Simulation summary

We ran PBE0-D3(BJ)//ωB97X-D3(BJ) on the gas-phase ion-pair formation e⁻ + MnCp(NH2) → Mn(NH2)⁺ + Cp⁻ + e⁻ (remark: not checked against measurements) and found that its thermochemical threshold energy at 0 K is 8.60 eV.

We ran ωB97M-V//ωB97X-D3(BJ) on Fe(CO)4⁺ formation from gas-phase FeCl(CO)4 (e⁻ + FeCl(CO)4 → Fe(CO)4⁺ + Cl + 2e⁻) (remark: not checked against measurements; a ground state's spin is unsure) and found that its thermochemical threshold energy at 0 K is 10.20 eV.

When the gas-phase dissociative ionization e⁻ + AlMeI2 → AlI2⁺ + CH3 + 2 e⁻ is calculated with PBE0-D3(BJ)//ωB97X-D3(BJ) (remark: not checked against measurements), the thermochemical threshold energy at 0 K is 10.54 eV.

We ran ωB97M-V//ωB97X-D3(BJ) on electron-impact ion-pair formation from gas-phase InCl2(NH2) giving InCl(NH2)⁺ and Cl⁻ (remark: not checked against measurements) and found that its thermochemical threshold energy at 0 K is 7.70 eV.

We ran B2GP-PLYP-D3(BJ)//ωB97X-D3(BJ) on OsOF3⁺ formation from gas-phase OsOF4 (e⁻ + OsOF4 → OsOF3⁺ + F + 2e⁻) (remark: not checked against measurements) and found that its thermochemical threshold energy at 0 K is 14.22 eV.

We ran r2SCAN-D4//ωB97X-D3(BJ) on the gas-phase dissociative electron attachment e⁻ + GaMe2(O2CH) → GaMe(O2CH) + CH3⁻ (remark: not checked against measurements) and found that its thermochemical threshold energy at 0 K is 3.21 eV.

We ran B2GP-PLYP-D3(BJ)//ωB97X-D3(BJ) on the Si(GeH3)F2⁻ + F dissociation channel of electron attachment to an isolated Si(GeH3)F3 molecule (remark: not checked against measurements) and found that its thermochemical threshold energy at 0 K is 4.74 eV.

We ran PBE0-D3(BJ)//ωB97X-D3(BJ) on the reaction Zr(SH)3(g) + e⁻ → Zr(SH)2⁺(g) + SH⁻(g) + e⁻ (remark: not checked against measurements) and found that its thermochemical threshold energy at 0 K is 8.55 eV.

When the gas-phase dissociative ionization e⁻ + W(NH2) → W⁺ + NH2 + 2 e⁻ is calculated with CCSD(T)//ωB97X-D3(BJ) (remark: not checked against measurements; a ground state's spin is unsure), the thermochemical threshold energy at 0 K is 11.44 eV.

When the gas-phase dissociative ionization e⁻ + SnClI3 → SnI3⁺ + Cl + 2 e⁻ is calculated with r2SCAN-D4//ωB97X-D3(BJ) (remark: not checked against measurements), the thermochemical threshold energy at 0 K is 11.07 eV.

We ran ωB97M-V//ωB97X-D3(BJ) on the gas-phase dissociative ionization e⁻ + SiMeF2 → SiMeF⁺ + F + 2 e⁻ (remark: not checked against measurements) and found that its thermochemical threshold energy at 0 K is 13.81 eV.

When electron-impact ion-pair formation from gas-phase AsI2 giving AsI⁺ and I⁻ is calculated with CCSD(T)//ωB97X-D3(BJ) (remark: not checked against measurements), the thermochemical threshold energy at 0 K is 7.30 eV.